{"compound": "SnO2", "system": "nanosheet", "method": "optB88-vdW", "calculated band-gap energy [eV]": 2.35}
{"compound": "NaRuBi2O6", "space_group": "R3", "method": "SevenNet-l3i5 (machine-learned potential)", "C44 [GPa]": 28.87, "Poisson's ratio from the Hill-averaged bulk and shear moduli": 0.308, "polycrystalline longitudinal sound velocity [km s⁻¹]": 3.654, "polycrystalline transverse sound velocity [km s⁻¹]": 1.926, "Debye temperature from elastic constants [K]": 263.9}
{"compound": "Sc4P2SbAsO16", "space_group": "Immm", "system": "+1.2% strain applied along the [010] axis", "method": "DFT (PBEsol)", "average volume per atom [Å^3/atom]": 10.5}
{"compound": "Ta2Al3", "space_group": "Cmcm", "method": "r2SCAN meta-GGA", "calculated density [g/cc]": 9.064, "mean nearest-neighbour distance [Å]": 2.644, "a-axis lattice constant [Å]": 2.823, "b-axis lattice constant [Å]": 25.82, "length of lattice vector c [Å]": 4.453, "Al-site bond distance averaged over the first neighbor shell [Å]": 2.576}
{"compound": "Mg3PN3", "space_group": "P6_3/mmc", "method": "AM05", "average volume per atom [Å^3/atom]": 13.3}
{"compound": "AgCuBi", "space_group": "I4/mmm", "system": "+2.4% strain applied along the [100] axis", "method": "r2SCAN meta-GGA", "length of lattice vector c [Å]": 12.83, "calculated density [g/cc]": 10.34, "mean nearest-neighbour distance [Å]": 2.725, "shortest Ag–neighbor distance in the first coordination shell [Å]": 2.648, "longest Ag bond length in the first coordination shell [Å]": 3.105, "mean lateral strain ε_lat [%]": -0.709}
{"compound": "EuAgSeF", "space_group": "P4/nmm", "method": "HSE06 hybrid DFT", "maximum local spin moment [Bohr magnetons]": 6.714}
{"compound": "As2SnTeSe4", "space_group": "P1", "method": "evGW0@r2SCAN", "calculated minimum direct band gap [eV]": 1.922}